Simulation summary

## (100) RuTiZr2N4 surface (P21/m, no. 11), 10.2 Å thick
r2SCAN results
work function φ: 4.24 eV